Compound & Symmetry & System & Theory & Remark & Axial ⁹¹Zr hyperfine coupling b (A∥ = a + 2b) [MHz] \\
\hline
monoclinic ZrO2 & P21/c & N on O's site, charge 0, spin 1/2, on the O site with 3 Zr at a mean 2.09 Å, about C1 symmetry, nucleus: Zr with 6 O at 2.05 to 2.27 Å and 1 N at 2.12 Å, 2.12 Å from the atom with the most spin & r2SCAN on HSE06 geometries & this charge is never the stable one; the isotropic part lacks core polarization; in a test radical the isotropic part was over 25% off the all-electron value & -0.82 \\
ordered Hf₀.₅Zr₀.₅O₂ & Pc & copper incorporated on the hafnium sublattice, polar orthorhombic phase, Hf and Zr in alternate (001) planes, charge -2, spin 1/2, about C1 symmetry, nucleus: Zr with 7 O at 2.02 to 2.37 Å, 3.62 Å from the atom with the most spin & hybrid DFT (HSE06) & hardly checked against measurements for such a metal; the isotropic part lacks core polarization & -0.32 \\